Calculations on ordinary Zr–O bond in the vicinity of the interface of amorphous ZrO2 on amorphous Al2O3 (1.3 Å into the amorphous ZrO2 from interface 1, total charge 0, reaction: Zr-O + H2 → Zr-H + H-O) with HSE06 + transition-state theory with a kT/h prefactor (remark: one path at one site in one model; an end point may not be fully relaxed; more than one step, with one saddle converged; not checked against measurements) yield a log10 of the zero-point-corrected forward rate per second (at 125 °C) of 9.2 and a log10 of the zero-point-corrected forward rate per second (at 400 °C) of 10.9. With RPBE, we obtain for an isolated Hf adatom on Rh(100) (remark: the same calculation in r2SCAN+rVV10 missed its lab check on barriers) a hopping diffusion barrier in the easiest direction of 0.934 eV and a barrier for exchange with a surface atom of 1.267 eV. With HSE06 on r2SCAN geometries, we obtain for an In atom (bonded to 5 O at 2.05 to 2.21 Å) in amorphous In2O3 (defect-free, quenched sample 5) (remark: such values missed their lab check, which had only other elements; a learned potential made the glass; the sign means little, as η is near 1) a quadrupole coupling C_Q of ¹¹⁵In of 308 MHz. With DFT (r2SCAN), we obtain for Mo_Si at the (011) twin boundary of MnP-type NiSi (solute swapped for a Si atom 0.9 Å from the plane of the boundary, one per 0.66 nm² of boundary area) (remark: not checked against measurements) a segregation energy from a substitutional site in bulk NiSi (negative if bound) of -0.02 eV. With DFT (r2SCAN), we obtain for the Mn-Mn pair (Mn on Mo's site) in Mo in Im-3m (108-site supercell) (remark: not checked against measurements; the functionals find different magnetic states; this functional magnetizes the host in some of these cells, perhaps spuriously; only an order of magnitude, with no vibrational entropy) a log10 of the equilibrium pairing constant (the pairs' concentration over the product of the lone atoms', all per host atom, in dilute solution at 100 °C) of 1.3 and a log10 of the equilibrium pairing constant (the pairs' concentration over the product of the lone atoms', all per host atom, in dilute solution at 400 °C) of 1.0. With hybrid DFT (HSE06), we obtain for a vacant C site neighboring Ga at the Si position in 4H-SiC in P63mc (most stable configuration of each charge state) (remark: not checked against measurements) a transition level above valence band (+1/0) of 2.10 eV, a pressure coefficient of the transition level's height above the valence band (+1/0) of -1 meV/GPa and a pressure coefficient of the transition level's depth below the conduction band (+1/0) of 3 meV/GPa. With DFT (PBEsol), we obtain for single-layer AlGaSSe2 with the α-In2Se3 structure, layer sequence Se–Al–S–Ga–Se from the bottom (polar form: fourfold metal down, structure: reversed, fourfold metal up, lattice of the polar form) (remark: not checked against measurements) a valence band maximum relative to the vacuum above of -4.690 eV and a conduction band minimum relative to the vacuum above of -3.436 eV. Calculations on the W/o-Hf0.5Zr0.5O2/W stack in short circuit ((001)-oriented Pca2_1 film, (110)-oriented metal) (8 cation planes thick, ordered alloy, bcc W strained to the oxide's in-plane lattice, abrupt single-domain model, P relative to fluorite (cubic), polarization up, one extra H atom between cation planes 3 and 4 from the bottom, 79 Å² per H, neutral, plane index counted from the interface the polarization points away from) with r2SCAN+rVV10 (remark: not checked against measurements) yield a defect-induced band shift relative to the Fermi level in cation plane 1 of -0.11 eV, a defect-induced band shift relative to the Fermi level in cation plane 2 of -0.29 eV, a defect-induced band shift relative to the Fermi level in cation plane 3 of -0.43 eV, a defect-induced band shift relative to the Fermi level in cation plane 4 of -0.40 eV, a defect-induced band shift relative to the Fermi level in cation plane 5 of -0.31 eV and a defect-induced band shift relative to the Fermi level in cation plane 6 of -0.21 eV. With hybrid DFT (HSE06), we obtain for a F interstitial neighboring Al at the Zr position in monoclinic ZrO2 in P21/c (charge -1, spin 1/2, about C1 symmetry, nucleus: O with 1 O at 2.07 Å and 3 Zr at 2.09 to 2.18 Å, 2.07 Å from the atom with the most spin) (remark: this charge is never the stable one) a net p spin on the atom (in its PAW sphere) of 0.309 electrons. With HSE06 on r2SCAN+rVV10 geometries, we obtain for a slab model of the orthorhombic Pca21 Hf0.5Zr0.5O2 (101) surface (free-standing, 4 cation layers) (polar axis: c, ordering: alternate Hf/Zr planes, supercell: 1×2, O²⁻ transferred from negative to positive face: 1 per 74 Å²) (remark: not checked against measurements; it may have no barrier to the lower form; only metastable; the k-mesh can miss a band edge) an electron affinity (polarization's negative face) of 2.43 eV. With DFT (r2SCAN), we obtain for In_Ta in a-Ta75Si25 (averaged over the different sites) (remark: not checked against measurements; a learned potential made the glass; only 1 site gave a value; sites were chosen for an easy hop of the host's atom) a barrier to hop into a neighbouring Ta vacancy of 0.18 eV and an activation energy of the vacancy hop relative to Ta's own (barrier difference less binding) of -0.78 eV. With r2SCAN ΔSCF on r2SCAN+rVV10 geometries, we obtain for a Cl atom (in AlCl2; bonded to Al) of the adsorbed product of the step AlCl3 → AlCl2* + Cl* on adsorbate-free Al(111) (adsorbed at a surface density of 0.91 × 10¹⁴ per cm²) (remark: its lab check passed, but had no case like this; the product may have lower forms) a core-level Cl 2p3/2 binding energy (from the Fermi level, calibrated to one measured line) of 198.86 eV.